Compound  Symmetry  System  Theory  Density of states within about 0.2 eV of the Fermi level [states/eV per atom]  Mean Fermi velocity [10⁵ m/s]
Re2CoZn  No. 99  fixed Mn2CoZn cell  LDA  0.888  2.502